First-principles data

1. Si(OEt)4 adsorbed on GaN(0001), with OH on three in four of the top Ga atoms and H2O on the rest, coverage 0.95 per nm², intact: RPBE-D3//r2SCAN+rVV10 (remark: not checked against measurements; the slab has an unscreened polarization field; the surface is metastable, as it has a lower form) ΔE_ads (negative means binding) -0.90 eV